DFT results

wurtzite CdS (space group P63mc), Fe on Cd's site by HSE -> nearest-neighbour distance dNN of Fe (neighbour: S), charge +1 2.32 Å, iron displacement from the lattice site in the +1 charge state 0.02 Å, nearest-neighbour distance dNN of Fe (neighbour: S), charge 0 2.39 Å, iron displacement from the lattice site in the 0 charge state 0.01 Å